DFT results

211 MAX phase AlNb2C ((0001) plane strained biaxially by +1.5%) was studied in PBE, where its out-of-plane strain ε⊥ for the (0001) orientation equals -1.173 %.
beta-quartz SiO2 ((0001) plane strained biaxially by -0.8%) was studied in PBEsol, where its out-of-plane strain ε⊥ for the (0001) orientation equals 0.956 %.
Within rev-vdW-DF2, TaNbTe4 (P-6m2) (-1% biaxial strain in the (0001) plane) is found to have an out-of-plane strain ε⊥ for the (0001) orientation of 0.413 %.
Mo2W2S7Se (P3m1) ((0001) plane strained biaxially by -1%) was studied in PBE+D3(BJ), where its out-of-plane strain ε⊥ for the (0001) orientation equals 0.355 %.
Within PBEsol, SiP2O7 (P63/m) ((0001) plane strained biaxially by +3%) is found to have an out-of-plane strain ε⊥ for the (0001) orientation of -0.798 %.
SnC2Si9 (P3) ((0001) plane strained biaxially by -1%) was studied in PBE, where its out-of-plane strain ε⊥ for the (0001) orientation equals 0.357 %.
Within PBE+D3(BJ), Ga2SeS (P-6m2) ((0001) plane strained biaxially by -1%) is found to have an out-of-plane strain ε⊥ for the (0001) orientation of 0.578 %.
GeBi4Te7 (P-3m1) ((0001) plane strained biaxially by +1%) was studied in rev-vdW-DF2, where its out-of-plane strain ε⊥ for the (0001) orientation equals -1.108 %.
Within PBEsol, Ta4ZrC5 (R-3m) ((0001) plane strained biaxially by +3%) is found to have an out-of-plane strain ε⊥ for the (0001) orientation of -2.049 %.
Ga4Se3S (P3m1) ((0001) plane strained biaxially by -2%) was studied in PBE+D3(BJ), where its out-of-plane strain ε⊥ for the (0001) orientation equals 1.239 %.
Within PBE, Pb2RbPBr2 (P-6m2) ((0001) plane strained biaxially by +2%) is found to have an out-of-plane strain ε⊥ for the (0001) orientation of -1.261 %.
Within PBEsol, Ta2LiKO6 (R3) ((0001) plane strained biaxially by -0.75%) is found to have an out-of-plane strain ε⊥ for the (0001) orientation of 0.265 %.